ZrSiO4 (space group I41/amd, No. 141), defect pair of a lanthanum dopant on a zirconium site and a lanthanum dopant on a zirconium site, charge -1, spin 1/2, about Cs symmetry, nucleus: Si with 4 O at 1.60 to 1.62 Å, 1.62 Å from the atom with the most spin; PBEsol on HSE06 geometries; net spin within the atom's Voronoi cell -0.006 electrons
Rh (space group Fm-3m, No. 225), foreign Ag atom on the (111) crystal face, unreconstructed (332) vicinal face, close-packed B ledges with triangular microfacets, 12.3 Å terraces, Ag(ad) in an hcp hollow on the terrace, one per 8.0 Å of ledge; PBEsol; height relative to the unrelaxed terrace 2.12 Å; nearest Ag–Rh separation 2.68 Å
short-circuited Rh(111)/Hf0.5Zr0.5O2(111)/Rh(111) capacitor with the film in the ferroelectric Pca2_1 phase, 6 cation planes thick, ordered alloy, fcc Rh strained to fit the film, abrupt single-domain model, polarization counted from cubic fluorite, polarized from bottom to top, with one O vacancy just under cation plane 3 from the bottom (by its place in the cubic fluorite), on a site that is threefold in the bulk, one per 45 Å², neutral cell; LDA on r2SCAN+rVV10 geometries (remark: not checked against measurements; includes a local reversal of the film's polarization; the defect may be spread over several sites; includes a change in the film far from the defect; includes a slide or shear of the stack; includes the electrode's rearranging); formation energy of a vacancy with respect to O2 at 0 K, without correction 4.75 eV
4-atom Sn cluster on a single sheet of h-BN, best structure from the search, no reaction with the substrate; PBEsol (remark: the same calculation in r2SCAN+rVV10 missed its lab check; the program warned about an electronic state); binding energy per atom relative to free atoms (positive = bound) 2.58 eV
non-crystalline In–Ga–Zn oxide with [In]:[Ga]:[Zn] = 2:1:3, In atom (neighbours O at 2.06, 2.09, 2.12, 2.19 and 2.44 Å; nearest metal Ga at 3.40 Å; 2.34 Å from the defect) at an O vacancy (charge +2; the missing O was bonded to 2 In and 2 Zn; nearest metals In at 2.3 Å, In at 2.6 Å, Zn at 2.7 Å, Zn at 3.0 Å and Zn at 3.1 Å); r2SCAN (remark: such values missed their lab check, which had only other elements; a learned potential made the glass; the sign means little, as η is near 1); nuclear quadrupole interaction constant C_Q(¹¹⁵In) -143 MHz; η (EFG) 0.97
Ni2Al3 (space group P-3m1), free-standing 1.8 nm thick (10-10) film, 16 atomic layers, both faces Al-terminated, 300 K, current along [0001]; PBEsol on rescaled r2SCAN geometries (remark: not checked against measurements); ballistic conductance per unit width 8.36 G₀/nm; ballistic conductance per unit cross-sectional area 0.360 ×10¹⁵ S/m²; ballistic conductance per unit area relative to bulk 0.778; relative conductivity σ/σ_bulk (constant-τ approximation, same τ for both) 0.640
non-crystalline In–Ga–Zn oxide with [In]:[Ga]:[Zn] = 5:1:3, Zn atom (bonded to 4 O; 2.63 Å from the defect) at interstitial H (charge -1; as H on metal; nearest metals In at 2.0 Å, In at 2.0 Å, Zn at 2.6 Å, Zn at 3.0 Å and Ga at 3.2 Å); r2SCAN (remark: such values missed their lab check; a learned potential made the glass; usually not the lowest form at this charge); ⁶⁷Zn quadrupole coupling C_Q (eQV_zz/h) 14.5 MHz; η (EFG) 0.50
amorphous gallium zinc oxide with an atomic Ga:Zn ratio of 1:5, O atom (neighbours Zn at 1.88 Å (which has 4 O), Zn at 1.95 Å (4 O), Zn at 1.97 Å (4 O), Zn at 2.34 Å (5 O)), undefected host, quenched structure no. 2, broadening width 1 eV, energies corrected to reproduce the experimental peak in ZnO; r2SCAN with half a core hole (remark: such values missed their lab check; a learned potential made the glass); O K-edge absorption onset at a cross section of 0.25 Mb 531.88 eV; O K-edge XAS intensity-weighted average energy (IWAE, 528–548 eV) 538.64 eV; X-ray absorption peak energy Ep (O K edge, 1st of 3 peaks) 534.9 eV; O K-edge XAS peak position (peak 2 of 3) 536.7 eV; hν at O K-edge XAS peak 3 of 3 544.0 eV
HfO2 (amorphous) on MoS2 (monolayer), O atom (bonded to 2 Hf at 1.96 to 1.98 Å with an angle of 136°; 3.1 Å from the defect's centre; 2.1 Å into the amorphous HfO2 from the interface) at an O dangling bond (backed by three Hf) (charge -1; 2.0 Å into the amorphous HfO2 from the interface) in a stack; HSE06 ΔSCF on HSE06+D3(BJ) geometries (remark: atoms' shifts narrowly missed their lab check; one small model of the interface); O 1s BE shift vs. the same atom without the defect -0.23 eV
isolated Zn adatom at the A step of stepped Cu(111) (square microfacet); transition-state theory on r2SCAN+rVV10 (remark: this method missed its lab check on barriers; the prefactor is assumed, and may be tenfold off); kex,down per path (T = 25 °C) 470000 s⁻¹; kex,down per path (T = 100 °C) 9.7e+06 s⁻¹; kex,down per path (T = 250 °C) 3e+08 s⁻¹; kex,down per path (T = 400 °C) 2e+09 s⁻¹
bare monoclinic HfO2(001), surface Hf atom (bonded to 4 O, and to N of the adsorbate; 1.0 Å below the adsorbate-free surface's top heavy atom) beside reacted SiH(NMe2)3 (split into C4H13N2Si (on Hf and O) and C2H6N (on Hf)), coverage 0.95 per nm²; HSE06 ΔSCF on r2SCAN+rVV10 geometries (remark: its lab check passed, but had no case like this; the surface is metastable, as it has a lower form; its calibration, in a metal, may not carry over; other products may be lower; less sure for a transition metal in a compound); Hf 4f7/2 binding energy (referenced to the vacuum level of the adsorbate-free surface, calibrated to one measured line) 21.88 eV
B at the coincidence interface of Mo(110) with two sheets of graphene, one solute atom per 1.12 nm², matched at 16:22 surface cells, rotated by 6.2°, graphene strained by -0.1% and -2.6%; r2SCAN+rVV10 (remark: not checked against measurements; an idealized interface, with no sites tried inside the graphene); segregation energy at the most stable site, relative to an interstitial site in bulk Mo (negative = favorable segregation) -2.15 eV
clean (110) surface of tungsten, adsorbed product of the step C5H5* → C5H4* + H* (earlier: Cp is adsorbed alone), areal coverage of 0.88 per square nanometer; r2SCAN on r2SCAN+rVV10 geometries (remark: the product may have lower forms); work function after adsorption 4.34 eV
zincblende GaSb (space group F-43m, No. 216), tin dopant on an antimony site, N_defect = 1e20 cm^-3, charge state -1, free-carrier scattering omitted; r2SCAN + T-matrix and Boltzmann transport (remark: this method missed its lab check on dopants that give free carriers; the defect's scattering is probably a little low); average phonon-defect scattering rate at 0.5 THz 0.0057 ns⁻¹; average phonon-defect scattering rate at 1 THz 0.16 ns⁻¹; average phonon-defect scattering rate at 1.5 THz 6.5 ns⁻¹; average phonon-defect scattering rate at 2 THz 10 ns⁻¹; average phonon-defect scattering rate at 3 THz 0.23 ns⁻¹
amorphous In-Ga oxide (In:Ga = 1:1), O atom (bonded to 2 In and 1 Ga; 3.17 Å from the defect) at interstitial H (charge -1; as a hydroxyl; nearest metals Ga at 2.3 Å, Ga at 2.5 Å, In at 2.5 Å, In at 3.2 Å and In at 3.2 Å); r2SCAN (remark: such values missed their lab check; a learned potential made the glass; metals trap two of the electrons, and in HSE06 such forms are almost never as stable as charge +1; includes a lasting rearrangement of the glass); ¹⁷O quadrupolar coupling constant C_Q 5.50 MHz; η (EFG) 0.35
regular Al atom (as a self-trapping site) near the interface of amorphous Al2O3 on amorphous InGa3Zn2O8, site in the amorphous Al2O3 film, 1.8 Å off interface 1, CN = 4 (O); HSE06 (remark: one site in one model; shallow levels aren't counted); most stable charge state over the full EF range of the a-InGa3Zn2O8 bandgap 0.00 e
amorphous InGaZnO4 bearing 6.9 OH groups per square nanometer, C atom (bonded to 3 H and C; one of 2 alike) of intact adsorbed ZnEt2, areal coverage of 0.43 per square nanometer; PBEsol ΔSCF on r2SCAN+rVV10 geometries (remark: its lab check passed, but had no case like this; one small patch, and a learned potential made the glass; the surface is metastable, as it has a lower form); C 1s binding energy (referenced to the vacuum level of the adsorbate-free surface, calibrated to one measured line) 289.05 eV
amorphous Al2O3 bearing 7.2 OH groups per square nanometer, C atom (in C10H31N5Ta; bonded to 3 H and N; one of 10 alike) of reacted Ta(NMe2)5 (turned into C10H31N5Ta (with H from the slab, on O)), areal coverage of 0.45 per square nanometer; PBEsol ΔSCF on r2SCAN+rVV10 geometries (remark: not checked against measurements; one small patch, and a learned potential made the glass; the surface is metastable, as it has a lower form; other products may be lower); C 1s BE shift, ref. C bonded to 3 H and N in gaseous Ta(NMe2)5 -0.06 eV
amorphous Ga-Zn oxide (Ga:Zn = 2:1), Ga atom (bonded to 4 O; 3.76 Å from the defect) at an O vacancy (charge 0; the missing O was bonded to 2 Ga and 1 Zn; nearest metals Ga at 1.2 Å, Ga at 1.5 Å, Zn at 2.7 Å, Ga at 3.5 Å and Zn at 3.6 Å); HSE06 on r2SCAN geometries (remark: such values missed their lab check; a learned potential made the glass; includes a lasting rearrangement of the glass); ⁷¹Ga QCC (C_Q) 10.5 MHz
clean (111) surface of platinum, surface Pt atom (bonded to 9 Pt, and to F of the adsorbate; 0.1 Å above the adsorbate-free surface's top heavy atom; one of 2 alike) beside reacted XeF2 (split into Xe (on Pt) and 2 × F (on Pt)), areal coverage of 0.94 per square nanometer; RPBE ΔSCF on r2SCAN+rVV10 geometries (remark: its lab check passed, but had no case like this; other products may be lower); BE(Pt 4f7/2) relative to the Fermi edge with single-line experimental calibration 71.41 eV; Pt 4f7/2 chemical shift referenced to the substrate's own Pt 4f7/2 line 0.35 eV
cubic diamond (C), defect pair of substitutional oxygen and substitutional magnesium, minimum-energy configuration at every charge state; r2SCAN; E(2-/-) - E_VBM 3.45 eV; d(ET − EV)/dp, -1/-2 level 1 meV/GPa; linear pressure coefficient of E_CBM − ε(-1/-2) 4 meV/GPa
AlTi2C (space group P63/mmc, No. 194), Ar_i diffusion, on the way Ar takes a site of Al and pushes that atom out, at the highest saddle for diffusion in three dimensions, Ar next to 3 Ti and 1 C and 3 Al, host C displaced off the lattice sites; r2SCAN; nearest Ar–Ti separation 2.19 Å; nearest Ar–C separation 2.60 Å; nearest Ar–Al separation 2.75 Å; off-center displacement of Ar from the vacancy at the nearest ideal C site 1.74 Å; argon hopping distance 2.33 Å
β-Si3N4 (space group P63/m), Bi on Si's site, charge -2, spin 1/2, about Cs symmetry, nucleus: N with 2 Si at 1.66 to 1.67 Å and 1 Bi at 2.39 Å, 2.39 Å from the atom with the most spin, mean of 2 alike; HSE06; ¹⁴N A-tensor eigenvalue of smallest magnitude 22.8 MHz; principal component of A(¹⁴N) with the second-largest magnitude 22.9 MHz; principal ¹⁴N hyperfine coupling constant of largest magnitude 35.7 MHz; core-polarization contribution to the ¹⁴N isotropic hyperfine coupling constant -3.79 MHz
shorted capacitor with a tetragonal PbTiO3 (001) ferroelectric layer (P4mm) on SrRuO3(001) with SrO termination and under Ir(001), film 17 cation planes thick, TiO2-terminated, cubic perovskite SrRuO3 and fcc Ir both strained to fit the film, abrupt interfaces and a single domain, polarized downward, reached by spontaneous polarization reversal from up; PBEsol with a finer k-mesh on r2SCAN+rVV10 geometries (remark: the same calculation in HSE06 missed its lab check; carriers spilled into the film in r2SCAN+rVV10, so barriers and fields reflect a pinned band edge, not the interface); electron injection barrier at the electrode from which the polarization points away 0.40 eV; φBn at the interface where P points from the film into the electrode -0.19 eV; p-type SBH (polarization away from the interface) 1.25 eV; Φp (P pointing toward the interface) 1.84 eV